At the DFT (r2SCAN) level, RbCuTe (P4/nmm) shows a calculated band gap of 0.85 eV.